Calculated properties

When a substitutional lithium impurity at the mercury site in HgCd2Te2Se (space group Cmc21) (in the growth that favours it most) is calculated with r2SCAN+rVV10 with HSE06 band edges, the formation energy with Fermi level at valence band top (charge 0) is 0.74 eV and the formation energy with Fermi level at valence band top (charge -1) is 0.76 eV.
When antisite bismuth on the lanthanum sublattice in La4Bi2S9 (space group Pnma) (site 4c at 0.32 0.25 0.27, in the growth that favours it most) is calculated with r2SCAN+rVV10 with HSE06 band edges (remark: further charges may be stable), the formation energy with Fermi level at valence band top (charge 0) is 0.20 eV.
When antisite indium on the silver sublattice in Ag2In2TeSe3 (space group C2) (in the growth that favours it most) is calculated with r2SCAN+rVV10 with HSE06 band edges (remark: further charges may be stable), the formation energy with Fermi level at valence band top (charge +2) is -0.53 eV, the formation energy with Fermi level at valence band top (charge +1) is 0.35 eV and the formation energy with Fermi level at valence band top (charge 0) is 1.24 eV.
When a substitutional aluminum impurity at the magnesium site in alpha-Mg3As2 (in the growth that favours it most) is calculated with r2SCAN with HSE06 band edges, the formation energy with Fermi level at valence band top (charge +1) is -0.78 eV, the formation energy with Fermi level at valence band top (charge 0) is 1.24 eV and the formation energy with Fermi level at valence band top (charge -1) is 3.46 eV.
We ran r2SCAN+rVV10 with HSE06 band edges on antisite selenium on the tellurium sublattice in Zn4TeSe3 (space group P-43m) (in the growth that favours it most) (remark: Its formation energy is below zero at every Fermi level, so either the crystal takes up this defect in bulk, or a competing phase that would limit it isn't listed) and found that its formation energy with Fermi level at valence band top (charge 0) is -0.12 eV.
We ran r2SCAN+rVV10 with HSE06 band edges on a substitutional selenium impurity at the tellurium site in InTe (space group R-3m) (in the growth that favours it most) and found that its formation energy with Fermi level at valence band top (charge 0) is 0.09 eV.
When interstitial H in ZnBeSe2 (space group I-42d) (in the growth that favours it most) is calculated with r2SCAN with HSE06 band edges, the formation energy with Fermi level at valence band top (charge +1) is 0.87 eV and the formation energy with Fermi level at valence band top (charge -1) is 4.13 eV.
When a substitutional nitrogen impurity at the selenium site in In2Te2Se (space group Cc) (in the growth that favours it most) is calculated with r2SCAN+rVV10 with HSE06 band edges, the formation energy with Fermi level at valence band top (charge +2) is 3.39 eV, the formation energy with Fermi level at valence band top (charge +1) is 3.65 eV, the formation energy with Fermi level at valence band top (charge 0) is 4.02 eV and the formation energy with Fermi level at valence band top (charge -1) is 4.66 eV.
We ran r2SCAN with HSE06 band edges on an aluminum-site vacancy in AgCuAl2S4 (space group I-42m) (in the growth that favours it most) and found that its formation energy with Fermi level at valence band top (charge -2) is 3.72 eV and its formation energy with Fermi level at valence band top (charge -3) is 5.60 eV.
When an oxygen-site vacancy in C8H13CdCl2N5O4 (space group P-1) (site 2i at 0.45 0.95 0.71, in equilibrium with the phases into which the crystal would decompose) is calculated with r2SCAN+rVV10 with HSE06 band edges (remark: Its formation energy is below zero at every Fermi level, so either the crystal takes up this defect in bulk, or a competing phase that would limit it isn't listed), the formation energy with Fermi level at valence band top (charge 0) is -0.32 eV.
We ran r2SCAN+rVV10 with HSE06 band edges on a substitutional lanthanum impurity at the mercury site in Rb2Hg2SnTe4 (space group C2/m) (in the growth that favours it most) and found that its formation energy with Fermi level at valence band top (charge +1) is 0.38 eV and its formation energy with Fermi level at valence band top (charge 0) is 1.12 eV.
When Si on V's site in Tl3VSe4 (space group I-43m) (in the growth that favours it most) is calculated with r2SCAN+rVV10 with HSE06 band edges (remark: further charges may be stable), the formation energy with Fermi level at valence band top (charge +3) is -0.36 eV, the formation energy with Fermi level at valence band top (charge +2) is -0.02 eV, the formation energy with Fermi level at valence band top (charge +1) is 0.30 eV and the formation energy with Fermi level at valence band top (charge -1) is 1.27 eV.
When N on O's site in BiSb3O9 (space group P21/m) (site 4f at 0.27 0.54 0.47, in equilibrium with the phases into which the crystal would decompose) is calculated with r2SCAN with HSE06 band edges, the formation energy with Fermi level at valence band top (charge +3) is 2.10 eV, the formation energy with Fermi level at valence band top (charge +2) is 3.49 eV, the formation energy with Fermi level at valence band top (charge 0) is 4.88 eV and the formation energy with Fermi level at valence band top (charge -1) is 5.99 eV.
When Cl on O's site in Na2PdO2 (space group Immm) (in the growth that favours it most) is calculated with r2SCAN with HSE06 band edges (remark: further charges may be stable), the formation energy with Fermi level at valence band top (charge +1) is 1.46 eV and the formation energy with Fermi level at valence band top (charge 0) is 3.28 eV.
When antisite gallium on the tantalum sublattice in wolframite-type GaTaO4 (in the growth that favours it most) is calculated with r2SCAN with HSE06 band edges (remark: further charges may be stable), the formation energy with Fermi level at valence band top (charge +3) is 0.20 eV, the formation energy with Fermi level at valence band top (charge +2) is 1.30 eV, the formation energy with Fermi level at valence band top (charge +1) is 2.53 eV, the formation energy with Fermi level at valence band top (charge 0) is 3.72 eV, the formation energy with Fermi level at valence band top (charge -1) is 4.71 eV and the formation energy with Fermi level at valence band top (charge -2) is 6.49 eV.
When an iron-site vacancy in pyrite-type FeSe2 (in the growth that favours it most) is calculated with r2SCAN with HSE06 band edges (remark: further charges may be stable), the formation energy with Fermi level at valence band top (charge +4) is -3.45 eV, the formation energy with Fermi level at valence band top (charge +3) is -2.65 eV, the formation energy with Fermi level at valence band top (charge +2) is -1.60 eV, the formation energy with Fermi level at valence band top (charge +1) is -0.43 eV, the formation energy with Fermi level at valence band top (charge 0) is 0.90 eV and the formation energy with Fermi level at valence band top (charge -1) is 2.34 eV.